{"formula": "ScS2", "sg": "C2/m", "xc": "GGA-PBEsol", "maximum zone-centre vibrational frequency of the computational cell [cm⁻¹]": 515.7}
{"formula": "CuGe₂MnY", "sg": "No. 119", "xc": "HSE", "bulk modulus K [GPa]": 88}